First-principles data

NaSr₃RuO₆ (space group R-3c, No. 167) by r²SCAN -> largest spin moment within a sphere 1.58 μB, mean spin splitting in the top 1 eV of filled states 0.009 eV, mean spin splitting in the bottom 1 eV of empty states 0.006 eV, best other order less best altermagnet 8.5 meV per magnetic atom
MnCo₄Sn₆ (space group Cm, No. 8) by r²SCAN -> largest spin moment within a sphere 4.27 μB